* SrPtGe2 (R-3m): r²SCAN states at Fermi level with spin-orbit coupling 0.30 per eV per atom
* intermetallic TaMnCo (Imma): r²SCAN states at Fermi level with spin-orbit coupling 0.70 per eV per atom, cohesive energy with spin-orbit coupling 5.27 eV/atom
* NaPaSe2 (R-3m): r2SCAN+rVV10 states at Fermi level with spin-orbit coupling 0.58 per eV per atom
* tantalum rhodium germanide TaRhGe (P$\bar{6}$m2): r²SCAN states at Fermi level with spin-orbit coupling 0.23 per eV per atom
* intermetallic HfNi$_{9}$Ga$_{2}$ (P4/mmm): r²SCAN states at Fermi level with spin-orbit coupling 0.59 per eV per atom
* cerium neptunium zirconium nitride Ce$_{2}$NpZrN$_{4}$ (P2/m): r²SCAN states at Fermi level with spin-orbit coupling 0.83 per eV per atom
* intermetallic HfNb$_{2}$Al$_{2}$ (P4/mbm): r²SCAN states at Fermi level with spin-orbit coupling 0.56 per eV per atom, cohesive energy with spin-orbit coupling 5.56 eV/atom
* Ca2Au3AlGe4 (P-4m2): r²SCAN states at Fermi level with spin-orbit coupling 0.23 per eV per atom
* Ni3RhPt4 (I4/mmm): r²SCAN states at Fermi level with spin-orbit coupling 1.15 per eV per atom, cohesive energy with spin-orbit coupling 5.03 eV/atom
* Sr2CaSn8 (C2/m): r²SCAN states at Fermi level with spin-orbit coupling 0.32 per eV per atom
* barium platinum arsenide BaPt$_{2}$As$_{2}$ (I4/mmm): r²SCAN states at Fermi level with spin-orbit coupling 0.47 per eV per atom
* scandium hafnium titanium phosphide Sc$_{2}$HfTiP$_{4}$ (P2/m): r²SCAN states at Fermi level with spin-orbit coupling 0.47 per eV per atom, cohesive energy with spin-orbit coupling 5.54 eV/atom